Compound & Symmetry & Case & Functional & Remark & Smallest eigenvalue of the on-site force-constant matrix of Fe [eV/Å²] & Intermediate principal value of the onsite force-constant tensor Φ$_{ii}$ of the iron atom [eV/Å²] & on-site force constant of Fe along the stiffest direction [eV/Å²] \\
\hline
ZnInGaO4 & R3m & Fe on In's site, ordered model, charge +1, 4 unpaired electrons & hybrid DFT (HSE06) & its small supercell probably lowers the symmetry & 10.6 & 18.6 & 21.0 \\